According to RPBE on r2SCAN geometries, vanadium diffusing by the vacancy mechanism in RuAl intermetallic (No. 221) (substituting for Al, as a complex with a vacant Al site) (remark: not checked against measurements; a lower, disordered structure isn't counted; a lower path may be missing; activation energies built on it missed their lab check) has a barrier to long-range 3D migration of 3.28 eV and a maximum saddle-point energy of the dopant-moving jumps, with the lowest dopant–vacancy pair as zero of 3.28 eV.
According to DFT (r2SCAN), migration of the chromium interstitial in α-quartz GeO2 (No. 152) (path: the lowest for long-range travel along one line, charge +3) (remark: not checked against measurements) has an E_mig of 0.71 eV.
According to DFT (r2SCAN), diffusion of the interstitial F along the coincidence interface of Si-terminated NiSi2(111) with Ti-terminated TiN(111) (matched at 7:12 surface cells, rotated by 10.9°, TiN strained by -2.8% and -2.8%) (remark: this method missed its lab check; an idealized interface) has an Em along [-101] of 1.90 eV, an Em along [1-21] of 1.90 eV, a minimum migration barrier over directions, relative to the bulk value of 0.93 eV and a migration barrier in the easiest direction minus the bulk's, plus the segregation energy of -1.66 eV.
According to PBEsol on r2SCAN geometries, In migration by the interstitial mechanism in TaC (Fm-3m) (remark: not checked against measurements) has a barrier to long-range 3D migration of 3.64 eV, a highest saddle-point energy along the In diffusion path relative to bulk In of 16.22 eV, a ΔE (true interstitial − most stable form, on a host atom's site) of 2.07 eV and a direct interstitial hopping barrier (no intermediate substitutional configuration) of 1.56 eV.
According to DFT (r2SCAN), diffusion of aluminum-site iron via aluminum vacancies in theta-Al2O3 (path: the lowest for long-range travel along one line, charge -3) (remark: not checked against measurements) has an E_mig of 2.54 eV.
According to optB86b-vdW on r2SCAN geometries, Ti migration by the vacancy mechanism in Au (Fm-3m) (on Au's site, paired with a vacancy of Au) (remark: not checked against measurements; sensitive to the numerical settings; a moment differs between the k-meshes) has a barrier to long-range 3D migration of 1.22 eV.
According to DFT (PBEsol), Ti migration by the vacancy mechanism in zinc-blende AlAs (F-43m) (path: the lowest for long-range travel, on Al's site, paired with a vacancy of Al, charge -2) (remark: not checked against measurements) has an E_mig of 1.44 eV, a ΔVm (> 0 if the migration barrier rises under compression) of -3.8 Å³, a minimum ∂Em/∂ε_biax over orientations, (001) plane, tensile strain positive of -12 meV/%, a biaxial strain sensitivity of the activation energy for migration, (001) plane, tension positive, signed maximum over orientations of 75 meV/%, a (∂Em/∂ε)_min over orientations, uniaxial stress along [110], tension positive of -22 meV/% and a maximum strain derivative of the migration barrier over orientations, uniaxial stress along [110] (tensile strain positive) of 62 meV/%.
According to DFT (r2SCAN), migration of the iron interstitial in Hf (No. 194) (remark: not checked against measurements; activation energies built on it missed their lab check) has an Em along [001] of 0.12 eV and a barrier to long-range 3D migration of 0.39 eV.
According to optB86b-vdW on r2SCAN geometries, titanium diffusing by the vacancy mechanism in nickel silicide (NiSi2) (No. 225) (substituting for Ni, as a complex with a vacant Ni site) (remark: not checked against measurements; an upper bound; activation energies built on it missed their lab check) has a barrier to long-range 3D migration of 2.03 eV and a maximum saddle-point energy of the dopant-moving jumps, with the lowest dopant–vacancy pair as zero of 2.03 eV.
According to PBEsol on r2SCAN geometries, migration of the nickel interstitial in titanium aluminum carbide (Ti2AlC) (No. 194) (remark: not checked against measurements) has a barrier to migration parallel to the (001) plane of 0.69 eV, an upper bound on the barrier to 3D long-range migration, Em of 5.76 eV and a highest saddle-point energy along the Ni diffusion path relative to bulk Ni of 0.68 eV.
At the DFT (r2SCAN) level, antimony diffusing by the vacancy mechanism in molybdenum silicide (Mo3Si) (No. 223) (substituting for Mo, as a complex with a vacant Mo site) (remark: not checked against measurements; an upper bound; activation energies built on it missed their lab check) shows a barrier to long-range 3D migration of 2.98 eV and a maximum saddle-point energy of the dopant-moving jumps, with the lowest dopant–vacancy pair as zero of 2.88 eV.
According to optB86b-vdW on r2SCAN geometries, hafnium diffusing by the vacancy mechanism in zirconium nitride (ZrN) (No. 225) (substituting for Zr, as a complex with a vacant Zr site) (remark: not checked against measurements; activation energies built on it missed their lab check) has a barrier to long-range 3D migration of 4.58 eV and a maximum saddle-point energy of the dopant-moving jumps, with the lowest dopant–vacancy pair as zero of 4.58 eV.